DFT results

formula  case  functional  non-dissociative CH₄ adsorption energy for structures optimised and evaluated with a machine-learning interatomic potential [eV]
alpha-Ni₂SiO₄  (100) facet  PET-MAD  -0.27